Calculated properties

With DFT (LDA), we obtain for a Bi₂AsS(11-20) slab in R-3m, #166 (4.0 Å film) (remark: doubtful) a work function of 4.36 eV.
Calculations on the (100) surface of Y2GaSi2 in Immm (8.0 Å film) with HISS yield a work function of 3.61 eV.
Calculations on a PdAsS(001) slab in P2₁3, #198 (8.9 Å film) with r2SCAN+SOC yield a work function of 5.20 eV.
With rev-vdW-DF2, we obtain for the (11-20) surface of Hf2CSb in R-3m (5.1 Å film) a work function of 4.42 eV.
Calculations on a Sc₄Au₃Ge(10-10) slab in R-3m, #166 (6.8 Å film) with DFT-r2SCAN yield a work function of 3.45 eV.
With vdW-DF3-opt1, we obtain for a W₇Ag(010) slab in Cmmm, #65 (6.6 Å film) a work function of 4.98 eV.
With MGGAC, we obtain for a ScFe₄As₂(100) slab in P4₂/mnm, #136 (6.9 Å film) (remark: doubtful) a work function of 4.82 eV.
With SCAN+rVV10, we obtain for a (100)-oriented film of V₅GaAl₂ (about 9 Å thick ({110} on the underlying tetragonal axes), with In for the outermost Al) a work function of 4.59 eV.
Calculations on a Ba₃Au₄Cu₂(110) slab in C2/m, #12 (8.5 Å film) with DFT-HSE06 yield a work function of 2.66 eV.
With vdW-DF2, we obtain for a Ta₂MoCrN₄(11-20) slab in P-6m2, #187 (7.1 Å film) a work function of 4.14 eV.
With DFT-PBEsol, we obtain for a Zr₅Fe₄Rh(110) slab in P4/mmm, #123 (6.7 Å film) a work function of 4.14 eV.
Calculations on a Br dopant on a Se site in a sheet of Zr₂VSe₆ (1 in 24) with EV93 yield a work function of 5.09 eV.